Calculated properties

We ran r²SCAN+rVV10 shifted to the HSE06 gap on C₅H₃CoN₈NaO₂ (C2/c, no. 15) and found that its refractive index at 589 nm (along c) is 1.60, its refractive index at 589 nm (perpendicular to the bc plane) is 1.94 and its refractive index at 589 nm (along b) is 2.05.